Relaxed structures from a DFT study of Cd on In's site at the P core of the 90° Shockley partial in InP (F-43m)

They can include metastable forms and reference structures, such as a clean host or a free molecule. Learned potentials proposed many of the starting structures, and made any amorphous part.

The defect in the dipole's cell (CdIn287P288, charge -1), relaxed in r2SCAN:
576
Lattice="20.4103 -20.5032 0.021 22.9027 20.5032 -0.0398 0 0 16.707" pbc="T T T"
P 11.414 -10.667 0.022
Cd 21.083 -9.822 0.007
P 21.14 -7.259 0.002
P 28.3 -7.268 0.001
In 8.954 -6.366 0.015
In 23.514 -6.398 0
In 30.696 -6.436 0.023
P 30.781 -3.867 0.009
P 37.693 -3.93 -0.001
P 8.853 -3.812 0.014
P 23.701 -3.83 -0.004
In 3.964 -2.976 0.005
In 18.937 -2.988 -0.004
P 19.366 -0.449 -0.009
In 1.107 0.434 0.002
In 8.184 0.408 0.034
P 36.872 2.932 -0.008
P 22.073 2.991 -0.011
In 17.377 3.901 -0.006
In 24.488 3.866 -0.014
P 17.441 6.445 0.004
P 24.599 6.421 -0.006
P 31.882 6.361 0.039
In 19.832 7.282 -0.005
In 27.019 7.267 0
In 34.307 7.254 -0.007
P 12.648 9.789 -0.015
P 19.842 9.834 0.003
P 27.053 9.828 -0.006
In 15.04 10.624 0.031
In 22.237 10.695 -0.01
In 29.473 10.686 0.007
P 29.441 13.248 -0.015
P 22.183 13.252 -0.016
In 17.39 14.025 -0.004
In 24.588 14.107 -0.021
In 19.638 17.496 -0.032
P 3.53 -0.441 0.065
In 31.866 3.783 0.114
P 15.006 13.174 0.087
In 14.548 0.591 0.194
In 33.182 -3.089 0.288
P 33.932 -0.617 0.903
In 12.057 0.594 1.46
P 36.004 -0.63 1.743
P 12.756 -3.72 1.927
In 12.679 -6.3 2.028
P 30.051 -0.5 2.006
In 25.387 0.445 1.99
In 40.848 0.454 2.039
P 11.425 3.038 2.011
In 6.751 3.9 2.03
In 13.786 3.94 2.046
In 9.058 7.281 2.028
In 23.225 17.514 2.048
P 22.84 20.058 2.045
P 17.625 -17.504 2.087
In 20.037 -16.632 2.091
P 19.916 -14.086 2.084
P 27.077 -14.059 2.064
In 15.031 -13.262 2.094
In 22.326 -13.212 2.101
P 15.025 -10.686 2.099
P 22.284 -10.686 2.087
P 29.447 -10.68 2.074
In 31.855 -9.903 2.086
In 10.216 -9.762 2.115
In 17.467 -9.839 2.068
In 24.658 -9.838 2.098
P 31.844 -7.363 2.092
P 17.526 -7.264 2.099
P 24.715 -7.273 2.078
P 10.233 -7.176 2.102
In 19.96 -6.404 2.065
In 27.106 -6.43 2.083
P 27.226 -3.867 2.074
P 5.222 -3.816 2.105
P 20.096 -3.834 2.104
In 36.513 -3.142 2.102
In 22.52 -2.969 2.076
In 29.619 -3.043 2.093
In 7.648 -2.914 2.14
In 15.287 -2.932 2.056
P 15.909 -0.442 2.116
P 22.948 -0.425 2.059
In 4.782 0.434 2.129
In 18.281 0.425 2.106
P 4.389 2.976 2.067
P 18.507 2.984 2.082
P 25.709 2.994 2.062
In 35.544 3.723 2.079
In 28.162 3.825 2.073
In 20.899 3.854 2.082
P 35.504 6.318 2.069
P 21.005 6.412 2.085
P 28.243 6.393 2.082
P 13.84 6.475 2.08
In 30.676 7.241 2.132
In 16.244 7.262 2.092
In 23.405 7.281 2.084
P 16.246 9.808 2.115
P 23.437 9.841 2.082
P 30.704 9.822 2.096
In 18.635 10.662 2.093
In 25.847 10.699 2.081
P 18.585 13.215 2.094
P 25.812 13.26 2.071
In 20.971 14.087 2.076
In 28.229 14.129 2.076
P 20.837 16.643 2.057
In 34.222 -6.543 2.222
P 7.236 -0.377 2.252
P 33.032 2.884 2.252
P 34.166 -4.003 2.409
In 32.351 0.416 2.651
P 12.32 -0.419 3.852
In 28.829 0.426 4.038
In 37.086 0.431 3.992
In 11.649 -2.886 4.086
P 26.446 -0.442 4.129
P 39.564 -0.436 4.056
In 1.133 0.438 4.149
P 14.924 2.972 4.119
P 36.85 2.973 4.148
P 7.874 3.104 4.139
In 39.292 3.847 4.128
In 10.264 3.938 4.11
P 10.255 6.48 4.117
P 24.437 16.649 4.141
In 19.638 17.529 4.133
P 21.227 -17.518 4.178
In 23.63 -16.662 4.185
P 16.279 -14.1 4.177
P 23.509 -14.117 4.182
In 18.705 -13.236 4.169
In 25.897 -13.25 4.174
P 11.415 -10.679 4.197
P 18.681 -10.68 4.169
P 25.863 -10.699 4.178
In 28.252 -9.875 4.171
In 13.831 -9.768 4.173
In 21.113 -9.848 4.158
P 21.135 -7.278 4.167
P 28.248 -7.331 4.173
P 13.863 -7.183 4.152
In 30.657 -6.597 4.187
In 16.321 -6.371 4.174
In 23.537 -6.414 4.162
In 9.034 -6.236 4.193
P 30.642 -4.071 4.166
P 23.684 -3.851 4.164
P 37.704 -3.903 4.204
P 16.433 -3.803 4.191
P 9.067 -3.631 4.198
In 3.939 -2.988 4.183
In 18.899 -2.961 4.179
In 26.086 -2.991 4.159
P 3.537 -0.447 4.173
P 19.362 -0.427 4.237
In 14.718 0.397 4.192
In 21.792 0.437 4.177
P 29.356 2.947 4.184
P 22.087 2.99 4.166
In 17.311 3.83 4.162
In 24.504 3.857 4.155
P 17.408 6.391 4.179
P 24.616 6.421 4.165
P 31.878 6.352 4.244
In 19.802 7.249 4.172
In 34.31 7.239 4.163
In 12.65 7.287 4.167
In 27.034 7.282 4.166
P 12.641 9.827 4.173
P 19.828 9.806 4.176
P 27.079 9.851 4.165
In 15.049 10.613 4.21
In 22.222 10.678 4.17
In 29.502 10.734 4.175
P 22.174 13.235 4.163
P 29.51 13.315 4.158
In 17.393 14.044 4.188
In 24.577 14.095 4.157
In 31.848 3.773 4.333
P 15.026 13.153 4.264
In 8.358 0.587 4.38
In 32.926 -3.126 4.489
P 32.253 -0.636 5.129
In 10.845 0.586 5.65
P 30.174 -0.633 5.949
P 36.122 -0.5 6.137
In 40.819 0.438 6.146
In 29.58 -3.129 6.238
In 25.358 0.457 6.245
P 11.431 3.036 6.173
In 20.889 3.84 6.249
In 13.82 3.855 6.221
In 28.128 3.855 6.245
P 13.835 6.413 6.237
In 9.065 7.274 6.221
P 25.802 13.243 6.243
In 20.972 14.096 6.248
In 28.218 14.106 6.24
P 20.833 16.654 6.225
In 23.222 17.526 6.226
P 22.849 20.074 6.193
P 17.601 -17.514 6.26
In 20.022 -16.654 6.265
P 19.903 -14.099 6.267
P 27.083 -14.069 6.274
In 15.077 -13.218 6.265
In 22.316 -13.248 6.266
P 15.054 -10.653 6.256
P 22.276 -10.692 6.274
P 29.455 -10.682 6.262
In 31.855 -9.88 6.289
In 10.216 -9.765 6.283
In 17.488 -9.816 6.255
In 24.675 -9.836 6.258
P 17.531 -7.255 6.255
P 24.702 -7.279 6.26
P 31.844 -7.338 6.299
P 10.232 -7.179 6.279
In 27.102 -6.457 6.263
In 19.959 -6.41 6.252
In 12.676 -6.3 6.263
P 27.189 -3.899 6.261
P 5.202 -3.845 6.262
P 20.105 -3.85 6.255
P 12.742 -3.716 6.269
In 22.528 -2.982 6.255
In 36.506 -3.048 6.276
In 7.615 -2.922 6.263
In 15.251 -2.915 6.3
P 6.991 -0.436 6.315
P 22.954 -0.44 6.262
In 4.623 0.422 6.297
In 18.12 0.434 6.309
P 4.383 2.976 6.259
P 18.483 2.981 6.256
P 25.69 3.003 6.254
In 35.639 3.848 6.278
In 6.756 3.886 6.257
P 20.999 6.402 6.258
P 28.232 6.415 6.263
P 35.558 6.407 6.254
In 16.228 7.245 6.269
In 23.402 7.267 6.251
In 30.663 7.268 6.308
P 16.242 9.795 6.296
P 23.433 9.828 6.255
P 30.698 9.841 6.272
In 18.634 10.648 6.265
In 25.844 10.683 6.252
P 18.593 13.2 6.266
In 34.234 -6.531 6.368
P 15.66 -0.376 6.417
P 33.219 2.942 6.432
P 34.191 -3.986 6.486
In 33.843 0.466 6.823
P 10.574 -0.437 8.028
In 29.126 0.434 8.192
In 37.36 0.408 8.169
In 25.894 -13.203 8.346
P 25.874 -10.654 8.35
In 28.276 -9.824 8.346
P 13.896 -7.229 8.328
In 16.341 -6.399 8.35
P 16.486 -3.843 8.345
P 23.693 -3.841 8.349
In 26.098 -2.966 8.343
In 11.272 -2.905 8.26
P 19.364 -0.452 8.344
P 39.746 -0.451 8.279
P 26.642 -0.435 8.26
In 21.768 0.438 8.329
P 36.879 2.939 8.346
P 7.934 2.979 8.322
P 22.072 2.989 8.342
P 29.391 2.976 8.311
P 15.001 3.107 8.334
In 10.293 3.892 8.274
In 17.375 3.903 8.348
In 24.487 3.864 8.34
In 39.295 3.859 8.324
P 10.256 6.439 8.301
P 24.598 6.42 8.347
In 12.656 7.246 8.325
In 19.831 7.283 8.348
In 34.309 7.255 8.346
P 12.653 9.789 8.339
P 27.051 9.827 8.348
In 22.236 10.695 8.344
P 29.44 13.248 8.338
P 22.183 13.252 8.338
In 17.391 14.026 8.349
In 24.588 14.106 8.332
P 24.454 16.661 8.314
In 19.639 17.497 8.322
P 21.217 -17.52 8.356
In 23.617 -16.657 8.361
P 16.282 -14.087 8.361
P 23.511 -14.101 8.357
In 18.707 -13.233 8.36
P 11.417 -10.666 8.375
P 18.673 -10.673 8.357
In 13.848 -9.799 8.352
In 21.093 -9.825 8.357
P 21.133 -7.262 8.356
P 28.301 -7.267 8.354
In 8.953 -6.366 8.369
In 23.544 -6.407 8.353
In 30.698 -6.435 8.376
P 30.78 -3.867 8.362
P 37.693 -3.929 8.352
P 8.852 -3.812 8.368
In 3.964 -2.979 8.359
In 18.933 -2.989 8.35
P 3.53 -0.444 8.419
In 1.107 0.431 8.355
In 8.185 0.405 8.387
P 17.44 6.447 8.357
P 31.883 6.362 8.393
In 27.018 7.266 8.353
P 19.842 9.834 8.356
In 15.044 10.625 8.385
In 29.47 10.686 8.361
P 15.007 13.175 8.441
In 14.545 0.592 8.548
In 31.866 3.783 8.467
In 33.182 -3.088 8.642
P 33.932 -0.616 9.255
In 12.055 0.594 9.815
P 36.004 -0.627 10.095
P 12.754 -3.719 10.281
In 25.387 0.443 10.345
P 17.625 -17.503 10.443
In 20.039 -16.64 10.449
P 19.914 -14.09 10.448
P 27.084 -14.063 10.419
In 22.325 -13.237 10.447
P 15.037 -10.684 10.447
P 22.283 -10.683 10.437
P 29.454 -10.682 10.428
In 31.86 -9.902 10.44
In 24.683 -9.828 10.445
P 31.845 -7.362 10.446
P 24.716 -7.269 10.442
In 27.114 -6.429 10.44
In 12.677 -6.298 10.384
P 27.225 -3.867 10.43
In 22.523 -2.974 10.436
In 29.619 -3.043 10.447
In 15.283 -2.931 10.412
P 30.051 -0.5 10.359
P 22.948 -0.429 10.411
In 40.848 0.454 10.392
P 4.393 2.971 10.421
P 11.425 3.038 10.366
P 18.506 2.986 10.434
P 25.708 2.992 10.415
In 35.546 3.725 10.434
In 28.162 3.824 10.426
In 6.755 3.895 10.383
In 13.786 3.94 10.4
In 20.898 3.855 10.435
P 35.509 6.321 10.422
P 21.005 6.413 10.438
P 28.242 6.392 10.435
P 13.84 6.475 10.435
In 9.064 7.279 10.381
In 16.244 7.263 10.447
In 23.404 7.281 10.437
P 23.436 9.841 10.435
P 30.703 9.822 10.448
In 18.635 10.663 10.447
In 25.846 10.699 10.435
P 18.585 13.215 10.447
P 25.812 13.26 10.425
In 20.971 14.088 10.429
In 28.229 14.128 10.43
P 20.837 16.643 10.411
In 23.225 17.514 10.402
P 22.84 20.058 10.399
In 15.036 -13.262 10.453
In 10.214 -9.761 10.467
In 17.472 -9.826 10.456
P 17.518 -7.258 10.453
P 10.232 -7.176 10.455
In 19.949 -6.411 10.455
P 5.222 -3.816 10.46
P 20.098 -3.845 10.45
In 36.514 -3.14 10.455
In 7.648 -2.915 10.494
P 15.907 -0.441 10.469
In 4.784 0.429 10.483
In 18.279 0.428 10.458
In 30.676 7.241 10.485
P 16.246 9.809 10.469
In 34.224 -6.541 10.575
P 7.237 -0.378 10.606
P 33.033 2.885 10.605
P 34.166 -4.002 10.762
In 32.352 0.417 11.004
P 12.32 -0.419 12.207
In 37.086 0.431 12.345
In 11.649 -2.886 12.442
P 39.564 -0.436 12.409
In 28.829 0.426 12.392
P 21.227 -17.518 12.535
In 23.631 -16.661 12.533
P 16.279 -14.1 12.535
P 23.508 -14.116 12.529
In 18.705 -13.236 12.542
In 25.897 -13.249 12.524
P 11.415 -10.679 12.545
P 18.68 -10.68 12.538
P 25.863 -10.698 12.526
In 28.252 -9.876 12.519
In 13.832 -9.768 12.525
P 21.135 -7.278 12.536
P 28.248 -7.332 12.529
P 13.863 -7.183 12.504
In 30.657 -6.596 12.541
In 16.321 -6.371 12.544
In 23.537 -6.414 12.535
In 9.034 -6.236 12.548
P 30.642 -4.071 12.519
P 23.684 -3.851 12.523
P 16.433 -3.803 12.542
In 3.939 -2.988 12.538
In 18.9 -2.962 12.531
In 26.086 -2.992 12.518
P 3.537 -0.447 12.528
P 26.446 -0.442 12.483
In 1.134 0.438 12.504
In 14.718 0.397 12.547
In 21.792 0.437 12.529
P 29.356 2.947 12.537
P 14.923 2.972 12.473
P 22.088 2.99 12.517
P 36.85 2.973 12.502
P 7.873 3.104 12.496
In 17.311 3.831 12.516
In 39.292 3.847 12.486
In 10.264 3.938 12.465
In 24.504 3.857 12.507
P 17.408 6.391 12.533
P 24.616 6.421 12.518
P 10.255 6.48 12.473
In 19.802 7.25 12.526
In 34.31 7.239 12.517
In 12.65 7.287 12.522
In 27.035 7.282 12.519
P 12.641 9.827 12.528
P 19.828 9.806 12.53
P 27.079 9.851 12.518
In 22.222 10.678 12.524
In 29.502 10.734 12.528
P 22.174 13.236 12.517
P 29.51 13.315 12.512
In 17.393 14.044 12.542
In 24.577 14.095 12.511
P 24.437 16.649 12.495
In 19.638 17.529 12.487
In 21.112 -9.847 12.553
P 37.704 -3.903 12.557
P 9.067 -3.631 12.552
P 19.362 -0.427 12.584
P 31.878 6.352 12.597
In 15.048 10.613 12.565
P 15.026 13.153 12.618
In 8.358 0.587 12.735
In 31.848 3.773 12.687
In 32.926 -3.126 12.842
P 32.254 -0.636 13.481
In 10.844 0.586 14.005
P 30.175 -0.633 14.303
P 36.122 -0.503 14.489
In 40.82 0.438 14.5
P 11.43 3.036 14.528
P 22.849 20.074 14.547
P 17.601 -17.516 14.615
In 20.021 -16.645 14.621
P 19.905 -14.096 14.63
P 27.077 -14.064 14.629
In 15.073 -13.218 14.625
In 22.316 -13.219 14.612
P 15.044 -10.654 14.603
P 22.272 -10.692 14.625
P 29.448 -10.68 14.615
In 31.849 -9.881 14.643
In 10.218 -9.766 14.635
In 17.486 -9.829 14.644
In 24.645 -9.846 14.605
P 17.538 -7.261 14.61
P 24.701 -7.283 14.624
P 10.233 -7.18 14.632
In 27.095 -6.458 14.62
In 19.971 -6.406 14.642
In 12.678 -6.303 14.618
P 27.191 -3.899 14.616
P 5.202 -3.845 14.616
P 20.103 -3.841 14.601
P 12.744 -3.717 14.623
In 29.58 -3.129 14.592
In 22.525 -2.978 14.614
In 36.505 -3.05 14.629
In 7.615 -2.921 14.618
P 22.955 -0.436 14.614
In 25.359 0.46 14.599
P 4.379 2.982 14.612
P 18.485 2.979 14.608
P 25.69 3.005 14.607
In 20.89 3.84 14.602
In 35.637 3.846 14.632
In 6.752 3.891 14.61
In 13.82 3.855 14.576
In 28.128 3.856 14.598
P 13.834 6.413 14.592
P 21 6.402 14.611
P 28.232 6.416 14.616
P 35.554 6.405 14.607
In 16.227 7.244 14.624
In 9.059 7.276 14.574
In 23.403 7.267 14.605
P 23.434 9.828 14.609
P 30.699 9.841 14.624
In 18.633 10.647 14.619
In 25.845 10.684 14.606
P 18.593 13.2 14.619
P 25.803 13.243 14.597
In 20.971 14.095 14.602
In 28.218 14.106 14.594
P 20.833 16.654 14.579
In 23.222 17.526 14.58
P 31.843 -7.339 14.653
In 34.233 -6.532 14.721
In 15.255 -2.916 14.655
P 6.99 -0.434 14.669
In 4.623 0.428 14.651
In 18.123 0.431 14.661
In 30.663 7.268 14.661
P 16.242 9.794 14.651
P 34.19 -3.987 14.839
P 15.662 -0.377 14.77
P 33.216 2.94 14.786
In 33.843 0.465 15.177
P 10.573 -0.437 16.382
In 29.128 0.436 16.545
In 37.359 0.403 16.523
In 11.274 -2.905 16.613
P 39.746 -0.452 16.633
P 26.646 -0.429 16.613
In 10.29 3.893 16.628
P 21.217 -17.519 16.71
In 23.613 -16.644 16.714
P 16.273 -14.1 16.714
P 23.5 -14.093 16.71
In 18.689 -13.207 16.713
In 25.88 -13.194 16.7
P 18.668 -10.677 16.711
P 25.862 -10.647 16.703
In 13.846 -9.803 16.705
In 28.262 -9.825 16.699
P 13.899 -7.232 16.681
In 16.349 -6.406 16.703
P 16.489 -3.846 16.698
In 26.1 -2.958 16.696
In 21.768 0.441 16.682
P 7.931 2.982 16.676
P 29.391 2.978 16.665
P 15.002 3.106 16.688
In 39.288 3.854 16.677
P 10.252 6.441 16.654
In 12.652 7.246 16.679
P 24.454 16.662 16.668
